At the r2SCAN+rVV10 level, the reaction SiMe2(tBu)(NMe2) → C8H20NSi* + H* (by C-H scission; SiMe2(tBu)(NMe2) = (tert-butyl)(dimethylamino)dimethylsilane) on bare ruthenium(0001) (1.01 nm² supercell) shows a d_TS(C–H) of the bond cleaved in the reaction of 1.43 Å, a lower limit on the imaginary-mode wavenumber at the TS of 848 1/cm and a ZPE(TS) − ZPE(separated reactants) of -0.14 eV.